Computed values

With r²SCAN, we obtain for the (01-11) facet of Ni4CoTe8 in P-3m1 (no spin) a γ_surf of 0.39 J/m^2.
With r²SCAN, we obtain for the (010) facet of bismuth pyrotitanate in Ima2 a γ_surf of 0.97 J/m^2.